Simulation summary

Within DFT-PBEsol, Ca2LaNbO6 (Pmm2) is found to have an enthalpy of formation of -2.9 eV per atom. FePt2CuO4 (C2/m, no. 12) was studied in PET-OMat-S (machine-learned potential) (remark: doubtful: it relaxed to a cell whose proportions differ from the given one's by over 8%; without LO-TO splitting), where its highest phonon wavenumber at q = 0 (without LO–TO splitting) equals 623 cm^-1. Within DFT-r2SCAN, VTiO4 (Pc, no. 7) is found to have a DOS near EF (about ±0.4 eV) of 0.261 states/eV per atom, a spin polarization near the Fermi level of 99.67 % and a largest local spin magnetic moment μ_spin of 1.040 Bohr magnetons. Within DFT-PBE, B2 AlRu ([001] axis strained uniaxially by -2.4%) is found to have a DOS near EF (about ±0.2 eV) of 0.787 states/eV per atom, an average vF of 5.555 10⁵ m/s, an E_strained − E_unstrained of 5.920 meV/atom and a tension-positive uniaxial stress of -5.835 GPa.